{"formula": "Ge4ScBi3Te10", "sg": "Pm, #6", "xc": "DFT-PBEsol", "volume [Å³/atom]": 31}
{"formula": "TaSiC2", "sg": "R3m", "case": "-0.8% uniaxial strain along [1-100]", "xc": "PET-OMAD-S (machine-learned potential)", "volume [Å³/atom]": 12}